compound & symmetry & system & observed & functional & remark & magnetization M [Bohr magnetons per atom] \\
\hline
CaCu5-type LaCo$_{5}$ & - & - & saturation moment per atom 1.21 μB & PBEsol & - & 1.1 \\
Ir-Co compound IrCo & R$\bar{3}$m & +3.6% axial strain in the [11$\bar{2}$0] direction & - & LDA & - & 0.0 \\
2H-AgNiO$_{2}$ & P6$_{3}$/mmc & - & - & RPBE & - & 0.2 \\
γ′-AlNi$_{3}$ & - & - & saturation moment per atom 0.0563 μB (magnetization measurement) & r²SCAN+rVV10 & - & 0.2 \\
LiP$_{2}$VSe$_{6}$ & C2 & - & - & rSCAN & - & 0.2 \\
Ir-Co compound IrCo$_{2}$ & Immm & +3% equibiaxial strain in (010) & - & PBE & - & 0.0 \\
sodium yttrium manganese oxide (NaYMn$_{6}$O$_{8}$) & R3 & - & - & r²SCAN & - & 0.0 \\
VMoS$_{3}$Se & P3m1 & - & - & rev-vdW-DF2 & - & 0.1 \\
potassium sodium vanadium fluoride (KNaVF$_{6}$) & F$\bar{4}$3m & +1% equibiaxial strain in (001) & - & rSCAN & - & 0.1 \\
chromium tantalum nitride (CrTaN$_{2}$) & P4/mmm & - & - & r²SCAN & - & 0.7 \\
cadmium manganese zinc telluride (Cd$_{2}$MnZnTe$_{4}$) & Cm & +2% axial strain in the [100] direction & - & PBEsol & - & 0.6 \\
iron niobium lead oxide (Fe$_{6}$NbPb$_{4}$O$_{16}$) & C2 & - & - & PBE+U & - & 0.0 \\
KCrF3 & I4/mcm & - & - & r²SCAN & - & 0.8 \\
CoRu & R-3m & on the lattice of CoFe & - & PBEsol & - & 0.0 \\
Cr2MnSb3 & P-3m1 & +1% biaxial strain in the (0001) plane & - & PBEsol & - & 1.3 \\
Fe-Ni compound FeNi$_{3}$ & Cmmm & - & FeNi3 (Cu3Au type, Pm-3m): saturation moment per atom 1.2 μB (0 K, ordered state) & PBE & - & 1.1 \\
barium ruthenium niobium oxide (Ba$_{2}$RuNbO$_{6}$) & P4/mmm & +3% axial strain in the [110] direction & - & WC & - & 0.1 \\
cobalt ruthenium silicide (CoRu$_{3}$Si$_{4}$) & Pm & at 8 gigapascals & - & r²SCAN & - & 0.1 \\
FeAl2F9 & P-3m1 & - & - & LDA & - & 0.4 \\
Fe-Co-Pd compound Fe$_{4}$Co$_{3}$Pd & P4/mmm & - & - & PBE & - & 2.1 \\
CrPS$_{4}$ & C2/m & - & - & RPBE & - & 0.5 \\
Ru-Rh-Co compound RuRhCo$_{2}$ & Cmmm & +1.6% (001) biaxial strain, out-of-plane dimension fixed & - & PBEsol & - & 0.5 \\
GaVCGe & P3m1 & at 1.5 GPa & - & LDA & doubtful & 0.2 \\
Sr$_{3}$MnGe$_{5}$O$_{14}$ & P321 & - & - & r²SCAN & - & 0.2 \\
Ru4SiPd & P-6m2 & - & - & PBE & doubtful & 0.4 \\
FeCoMnNi & Pmmm & -1% uniaxial strain along [100] & unstrained FeCoMnNi (fcc, Fm-3m): saturation moment per atom 0.19 μB (as-cast, not at 0 K) & LDA & - & 1.0 \\
IrAg3 & Pmm2 & - & - & PBE & - & 0.2 \\
MnSe & R-3m & +2% biaxial strain in the (0001) plane & - & r²SCAN & - & 0.0 \\
manganese cobalt nickel germanide (Mn$_{2}$CoNiGe$_{2}$) & P$\bar{6}$m2 & -1.5% (0001) biaxial strain, out-of-plane dimension fixed & - & rev-vdW-DF2 & - & 0.9 \\
hcp Co & - & at 5 gigapascals & Co (P63/mmc) at ambient pressure: saturation moment per atom 1.71 μB (298 K) & PBEsol & - & 1.6 \\
Ti2Sn2ReSe10 & - & sheet & - & PBE & - & 0.0 \\
Co2PtPd & Pmmm & - & - & PBE & - & 1.1 \\